Within r2SCAN+rVV10, the reaction Si3H8 → SiH2(SiH3)* + SiH3* on OH-terminated amorphous HfO₂ (6.7 OH nm⁻²) (in-plane cell area 1.19 nm²) (remark: this method missed its lab check on barriers; a higher saddle may lie on the way; a lower path may exist; one patch of a glass that a learned potential made; other bonds change too) is found to have a barrier height measured from the adsorbed state of 1.05 eV and a ΔE‡ relative to the separated reactants of 0.28 eV.